Computed values

Calculations on FeCoPt2O6 in Cmmm, #65 with r2SCAN yield a spin polarisation near the Fermi level of -94.81 % and a maximum site-projected spin moment of 3.871 Bohr magnetons.
With HSE06, we obtain for the (101) Ru2Co2CuAl5 surface in P4/mmm, #123 (slab thickness = 11.6 Å) (remark: doubtful) a spin polarisation near the Fermi level of -1.57 %.
With PBEsol, we obtain for a slab model of the (010) surface of Ru2PtGa3 (t_film ≈ 13 Å, surface ∥ parent {110}_cubic, outermost Ru → Fe) a spin polarisation near the Fermi level of -53.53 % and a maximum site-projected spin moment of 2.338 Bohr magnetons.
Calculations on neutral Ac_i in AcIrCoO6 in P312, #149 (27-site supercell) with r2SCAN yield a spin polarisation near the Fermi level of -4.16 %, a cell spin magnetic moment of 1.956 Bohr magnetons and a maximum site-projected spin moment of 0.973 Bohr magnetons.
With r2SCAN, we obtain for neutral Va_N (next to 2 Co) in Ca2CoNiN2 in Pmmm, #47 (24-site supercell) a spin polarisation near the Fermi level of -40.94 %, a cell spin magnetic moment of 10.28 Bohr magnetons and a maximum site-projected spin moment of 1.769 Bohr magnetons.
Calculations on the (0001) MnPt3 surface in P6_3/mmc, #194 (slab thickness = 4.5 Å) with GAM (remark: doubtful) yield a spin polarisation near the Fermi level of -4.72 %.
Calculations on ScPdNi2 in P4/mmm, #123 with PBEsol (remark: doubtful: the average over energy may be far from the value at the Fermi level itself, and can even change the other way) yield a spin polarisation near the Fermi level of -22.99 %.
Calculations on the (110) Co2CuAl3 surface in P4/mmm, #123 (slab thickness = 4.0 Å) with r2SCAN (remark: doubtful) yield a spin polarisation near the Fermi level of -16.50 %.
With r2SCAN, we obtain for ScHfCuGa in F-43m a spin polarisation near the Fermi level of 2.41 % and a maximum site-projected spin moment of 0.302 Bohr magnetons.
With PBEsol, we obtain for the (11-20) surface of Ni2Cu4Al in R3m (3.8 Å film) (remark: doubtful) a spin polarisation near the Fermi level of -35.92 %.
With PBEsol, we obtain for the (100) CeCoGe surface in P4/nmm, #129 (slab thickness = 4.1 Å) a spin polarisation near the Fermi level of 59.64 % and a maximum site-projected spin moment of 0.306 Bohr magnetons.
With PBEsol, we obtain for a slab model of the (100) surface of RhPd4Ni4 (film thickness ~8 Å, plane indexed on the ordered lattice) a spin polarisation near the Fermi level of -54.39 % and a maximum site-projected spin moment of 0.951 Bohr magnetons.
With r2SCAN, we obtain for the (110) RhCoZnSn surface in F-43m, #216 (slab thickness = 6.4 Å) (remark: doubtful) a spin polarisation near the Fermi level of -18.95 %.
Calculations on Ag3CuCo2Sn2 in R-3m, #166 with LDA (remark: doubtful) yield a spin polarisation near the Fermi level of -12.03 % and a maximum site-projected spin moment of 0.214 Bohr magnetons.
Calculations on Sn_Ga (9-fold site) in Gd4PdGa12 in Im-3m, #229 (1/24 substitution) with r2SCAN (remark: doubtful) yield a spin polarisation near the Fermi level of -6.46 % and a cell spin magnetic moment of 56.13 Bohr magnetons.
With HSE06, we obtain for the (100) CoPt3 surface in I4/mmm, #139 (slab thickness = 5.7 Å) (remark: doubtful) a spin polarisation near the Fermi level of -7.18 %.
With HSE12s, we obtain for the (100) surface of MnGaGe in I4/mmm (7.8 Å film) (remark: doubtful) a spin polarisation near the Fermi level of -44.07 %.
With PBEsol, we obtain for Ti5Co3Al2 in P4/mmm a spin polarisation near the Fermi level of 14.57 % and a maximum site-projected spin moment of 0.538 Bohr magnetons.
With r2SCAN+rVV10, we obtain for Fe_Co in ScCoSn4 in Fmmm, #69 (1/4 substitution) (remark: doubtful) a spin polarisation near the Fermi level of 0.34 %, a cell spin magnetic moment of 0.901 Bohr magnetons and a maximum site-projected spin moment of 2.268 Bohr magnetons.
Calculations on Mn_V in B2 VRu (Mn doping level: 12.5%) with r2SCAN yield a spin polarisation near the Fermi level of 54.34 %, a cell spin magnetic moment of 8.373 Bohr magnetons and a maximum site-projected spin moment of 3.858 Bohr magnetons.
Calculations on Fe_Cu (site 1 of 2) in La3Cu2BiO8 in P4mm, #99 (1/4 substitution) with r2SCAN+rVV10 (remark: doubtful) yield a spin polarisation near the Fermi level of 12.65 % and a cell spin magnetic moment of 3.046 Bohr magnetons.
Calculations on CuMoO4-III in P-1 with PBEsol (remark: not the ground state) yield a spin polarisation near the Fermi level of -15.22 % and a maximum site-projected spin moment of 0.539 Bohr magnetons.
With WC, we obtain for the (110) Y2CoAl surface in P4/mmm, #123 (slab thickness = 4.8 Å) (remark: doubtful) a spin polarisation near the Fermi level of -26.84 %.
With PBEsol, we obtain for the (110) surface of Heusler TiCo2Sn in Fm-3m (6.4 Å film) (remark: doubtful) a spin polarisation near the Fermi level of -0.06 %.